PBEsol predicts that Bi substituting for Al in beta1-Cu3Al [Fm-3m] (12.5% Bi) has a density of states within about 0.4 eV of the Fermi level of 0.278 states/eV per atom. HSE06 predicts that scandium on the tantalum site in trigonal TaNbMo2C2 [P3m1] (1-in-4 replacement) has a density of states within about 0.4 eV of the Fermi level of 0.285 states/eV per atom. HSE06 predicts that the neutral gallium vacancy in cubic V6RhGa [Pm-3] (32 atoms per supercell) has a density of states within about 0.4 eV of the Fermi level of 0.717 states/eV per atom. r2SCAN gives the neutral iridium vacancy (next to 2 Fe, 8 Ir and 2 Pt) in tetragonal FeIr6Pt [P4/mmm] (32 atoms per supercell) a density of states within about 0.4 eV of the Fermi level of 1.032 states/eV per atom, a spin polarisation near the Fermi level of 12.44 % and a largest spin moment on one atom of 3.256 μB. PBEsol predicts that the neutral rhodium vacancy (12-fold site) in hexagonal BaRh6Ge4 [P-6m2] (33 atoms per supercell) has a density of states within about 0.4 eV of the Fermi level of 0.414 states/eV per atom. r2SCAN predicts that a neutral Ca vacancy in Ca2Ag [I4/mcm] (24-atom cell) has a density of states within about 0.4 eV of the Fermi level of 0.717 states/eV per atom. LDA gives La4AsTe3 [I4/mmm] a density of states within about 0.4 eV of the Fermi level of 0.644 states/eV per atom. r2SCAN gives hexagonal CuZnAs [P63mc] a density of states within about 0.4 eV of the Fermi level of 0.073 states/eV per atom. r2SCAN+SOC predicts that the neutral zinc vacancy in trigonal Sc3Zn2Ga [P-3m1] (36 atoms per supercell) has a density of states within about 0.4 eV of the Fermi level of 0.694 states/eV per atom. HSEsol gives vanadium on the chromium site in tetragonal CrRhPtPd [P4mm] (1-in-8 replacement) a density of states within about 0.4 eV of the Fermi level of 0.508 states/eV per atom, a spin polarisation near the Fermi level of 0.74 %, a net spin moment of the cell of 1.264 μB and a largest spin moment on one atom of 2.976 μB. PBEsol gives tetragonal La2PdCu3Al4 [P-4m2] a density of states within about 0.4 eV of the Fermi level of 0.662 states/eV per atom. TM gives 2H-tantalum(IV) selenide a density of states within about 0.4 eV of the Fermi level of 0.658 states/eV per atom. r2SCAN+rVV10 predicts that cadmium on the antimony site in rhombohedral SnSbAs2 [R3m] (1-in-7 replacement) (remark: doubtful: the average over energy may be far from the value at the Fermi level itself, and can even change the other way) has a density of states within about 0.4 eV of the Fermi level of 0.360 states/eV per atom. r2SCAN+SOC gives hexagonal Ti2Pt3Pd3 [P63/mmc] a density of states within about 0.4 eV of the Fermi level of 0.363 states/eV per atom. HSE06 gives tetragonal ordered CdSe0.5Te0.5 [P4/nmm] a density of states within about 0.4 eV of the Fermi level of 0.174 states/eV per atom. LDA gives Zr6CoSn2 [P-62m] a density of states within about 0.4 eV of the Fermi level of 1.084 states/eV per atom. r2SCAN predicts that the neutral barium vacancy in tetragonal Ba2Pd4SnSb3 [P-4m2] (30 atoms per supercell) has a density of states within about 0.4 eV of the Fermi level of 0.516 states/eV per atom. PBEsol predicts that orthorhombic Ru4RhNi3 [Imm2] has a density of states within about 0.4 eV of the Fermi level of 1.335 states/eV per atom. r2SCAN+SOC predicts that monoclinic FrAgF5 [C2/m] (remark: doubtful: the k-points may have missed a band edge, or a crossing of bands) has a density of states within about 0.4 eV of the Fermi level of 0.069 states/eV per atom. r2SCAN predicts that tetragonal MnPd5As [P4/mmm] has a density of states within about 0.4 eV of the Fermi level of 0.307 states/eV per atom, a spin polarisation near the Fermi level of 25.00 % and a largest spin moment on one atom of 4.345 μB. SCAN+rVV10 predicts that trigonal Pt2Si (diplatinum silicide) [P31m] has a density of states within about 0.4 eV of the Fermi level of 0.205 states/eV per atom. PBEsol predicts that trigonal Zr2Pd4ZnAl [P-3m1] has a density of states within about 0.4 eV of the Fermi level of 0.583 states/eV per atom. HISS gives zinc on the silicon site (site 2 of 3) in β′-Mg9Si5 (1-in-10 replacement) a density of states within about 0.4 eV of the Fermi level of 0.191 states/eV per atom. HSE06 gives the neutral zinc vacancy in tetragonal Mg2Rh2Zn [P4/mbm] (40 atoms per supercell) a density of states within about 0.4 eV of the Fermi level of 0.392 states/eV per atom.